Simulation summary

Compound  Symmetry  Case  Method  Remark  log10 Li self-diffusivity (or upper limit) in MD simulations with a universal machine-learned force field at T = 800 K and 2% Li-site vacancy concentration [cm²/s]  log₁₀ Li-ion conductivity (or upper bound) at 800 K with 2% Li vacancies from MD with a universal interatomic potential [S/cm]
Li5Cr3O8  #5  element: Li, temperature: 800, vacancies: 2  PET-OMat, by classical dynamics  an upper limit  -7.13  -2.25